Calculated properties

compound, space group, system, functional, remark, "near-Fermi-level density of states (DOS, window half-width ≈ 0.4 eV) [states/eV per atom]"
C15 ZrMo2, -, -, rSCAN, -, 0.570
TaMoS3Se, "P3m1, #156", "antimony-on-sulfur substitution (site 1 of 3), 1/12 substitution", rev-vdW-DF2, -, 0.344
ordered Si1.5Ge0.5C, "Imm2, #44", "boron-on-carbon substitution, 25% B doping", SCAN, -, 0.061
Hf2CSi, "Imm2, #44", "tin-on-silicon substitution, 12.5% Sn doping", r²SCAN, -, 0.584
In5Sn, "R32, #155", "neutral antisite tin on the indium sublattice (next to 10 In and 2 Sn), 24-atom supercell at +2% (0001) epitaxial strain", PBEsol, -, 0.476
Hf2Ag, I4/mmm, "Sc substituting for Hf, 5.56% Sc", PBEsol, -, 0.491
PtTe, R-3m, under +1% of biaxial strain in the (0001) plane, optB88-vdW, -, 0.488
Nb, "Im-3m, #229", -, PBE, doubtful, 1.410